DFT results

Formula; System; Theory; Remark; CTL (-1/-2) referenced to the VBM of single-layer WSe2 [eV]
Se vacancy near the interface of amorphous HfO2 on monolayer WSe2; distance 1.6 Å from interface 1 into the WSe2 monolayer, site bonded to 3 W atoms; r2SCAN+rVV10; "one site in one model; one charge is only metastable; the same calculation in HSE06 missed its lab check"; 1.46